When macedonite (PbTiO₃) is calculated with GGA-PBE (remark: doubtful: it includes the strain energy of another functional's geometry), the energy relative to the Pm-3m structure is -30.22 meV/atom.

When SrTiO₃ (space group Amm2) is calculated with RPBE (remark: doubtful: it includes the strain energy of another functional's geometry), the energy relative to the Pm-3m structure is -3.71 meV/atom.

When PbZrO₃ (space group P4mm) is calculated with GGA-PBEsol, the energy relative to the Pm-3m structure is -46.45 meV/atom.

When cubic PbHfO₃ (space group Pm3̄m) (relaxed from Pmmm) is calculated with GGA-PBEsol, the energy relative to the Pm-3m structure is 0.00 meV/atom.

When CsPbF₃ (space group I4/mcm) is calculated with WC (remark: doubtful: it includes the strain energy of another functional's geometry), the energy relative to the Pm-3m structure is -7.47 meV/atom.

We ran LDA on rhombohedral Sb (space group R3̄m) (initially R3̄m) (remark: doubtful: it includes the strain energy of another functional's geometry) and found that its energy relative to the Pm-3m structure is -12.03 meV/atom.

We ran PW91 on YAlO₃ (space group Imma) (remark: doubtful: it includes the strain energy of another functional's geometry) and found that its energy relative to the Pm-3m structure is -106.1 meV/atom.

When tetragonal SrZrO₃ (space group I4/mcm) is calculated with GGA-PBE, the energy relative to the Pm-3m structure is -33.99 meV/atom.

We ran WC on CsPbBr₃ (space group I4/mcm) (remark: doubtful: it includes the strain energy of another functional's geometry) and found that its energy relative to the Pm-3m structure is -11.69 meV/atom.